Computed values

At the DFT (PBEsol) level, the PbNiF<sub>6</sub>(10-10) surface in #148 (4.5 Å film) shows a maximum local spin moment of 1.646 μB.

At the PET-OMat-S (machine-learned potential) level, CoTa<sub>5</sub> in #65 shows a ΔH<sub>f</sub> of -0.01 eV per atom.

At the DFT-LDA level, Al<sub>3</sub>PtTi<sub>2</sub> in #65 shows a density of electronic states g(E) within roughly 0.2 eV on either side of the Fermi level of 0.704 states/eV per atom.

At the SCAN+rVV10 level, NiMoNb<sub>2</sub> in #123 shows a density of electronic states g(E) within roughly 0.4 eV on either side of the Fermi level of 0.892 states/eV per atom.

According to r2SCAN meta-GGA, a neutral Ba vacancy (next to 3 Ag and 4 Ga) in Ba4Ag3Ga in Pmm2 (32-atom cell) has a density of electronic states g(E) within roughly 0.4 eV on either side of the Fermi level of 0.758 states/eV per atom.

At the HISS level, the (010) surface of Ag2CrGaF8 in Cmmm (11.4 Å film) shows an ionisation energy of 8.90 eV.

At the r2SCAN meta-GGA level, the Ni<sub>3</sub>Fe<sub>7</sub>(100) surface in #12 (18.8 Å film) (remark: doubtful: it includes the strain energy of another functional's geometry) shows a surface energy σ of 2.38 J/m².

At the r2SCAN meta-GGA level, the point defect Re<sub>Ta</sub> in α-strontium metatantalate (1 in 8) shows a net spin magnetic moment per cell of 2 μB.

At the DFT-LDA level, the (001) surface of TiNbSi4 in C2/m (14.3 Å film) (remark: doubtful: it includes the strain energy of another functional's geometry) shows a surface energy σ of 1.91 J/m².

At the MS0 level, the Ag<sub>2</sub>AuSr(11-20) surface in #160 (9.3 Å film) (remark: doubtful: it includes the strain energy of another functional's geometry) shows a surface energy σ of 0.77 J/m².

At the r2SCAN meta-GGA level, Ir<sub>2</sub>MoTa in #123 shows a cell parameter a of 3.961 Å and a c lattice constant of 3.893 Å.

According to vdW-DF, the neutral point defect C<sub>i</sub> in AuTi<sub>3</sub>H<sub>3</sub> in #223 (28-atom cell, from the pure elements) (remark: doubtful: it includes the strain energy of another functional's geometry) has a ΔE<sub>f</sub> of 2.21 eV.

At the HSE06 hybrid DFT level, the neutral point defect C<sub>i</sub> in Cr<sub>9</sub>Ta<sub>4</sub> in #166 (52-atom cell, Cr-rich) (remark: doubtful: it includes the strain energy of another functional's geometry) shows a ΔE<sub>f</sub> of -0.04 eV.

According to HSE06 hybrid DFT, the neutral point defect Te<sub>Se</sub> (site 2 of 2) in Cd<sub>4</sub>Se<sub>3</sub>Te in #115 (32-atom cell) has a mean outward relaxation of the nearest neighbours around the defect of 0.127 Å and a largest atomic shift in the host crystal of 0.130 Å.

At the r2SCAN meta-GGA level, Sn<sub>6</sub>Ge<sub>2</sub>TeSe<sub>7</sub> in #139 shows an atomic volume of 26.6 A^3/atom.

According to DFT (PBEsol), the GaPu<sub>3</sub>(111) surface in #221 (10.3 Å film) (remark: not the ground state) has a mean NN distance of 3.079 Å, a height difference between the highest and lowest nuclei in the film of 7.782 Å and a shortest nearest-neighbor distance of 3.073 Å.